Simulation summary

compound & case & functional & remark & result \\
\hline
sandwich of non-crystalline SiO$_2$ between TaN(001) slabs (oxygen content raised by 4.0 atoms per nm²) & mean line of the regular Ta atoms inside the electrode in a stack & r2SCAN ΔSCF & one small model of the interface & Ta 4f chemical shift with respect to TaF$_5$ vapour (solid's binding energy from the Fermi level, vapour's from the vacuum level) -11.82 eV \\
sandwich of non-crystalline Al$_2$O$_3$ between TaN(001) slabs (oxygen content raised by 4.8 atoms per nm²) & Ta atom (bonded to 6 N at 2.15 to 2.27 Å; 4.4 Å into the electrode from the electrode's outer plane) in a stack & LAK ΔSCF on r2SCAN geometries & atoms' shifts narrowly missed their lab check; one small model of the interface; the stack has a lower, rebuilt form & Ta 4f chemical shift with respect to TaF$_5$ vapour (solid's binding energy from the Fermi level, vapour's from the vacuum level) -11.58 eV; Ta 4f core-level shift relative to the mean binding energy inside the electrode 0.06 eV \\
metal-insulator-metal stack (monoclinic HfO$_2$(001), TaN(001) electrodes) & Ta atom (bonded to 6 N at 2.13 to 2.37 Å; 4.3 Å into the electrode from the electrode's outer plane) in a stack & r2SCAN ΔSCF & atoms' shifts narrowly missed their lab check; one small model of the interface; the stack has a lower, rebuilt form & Ta 4f chemical shift with respect to TaF$_5$ vapour (solid's binding energy from the Fermi level, vapour's from the vacuum level) -11.65 eV; Ta 4f core-level shift relative to the mean binding energy inside the electrode 0.30 eV \\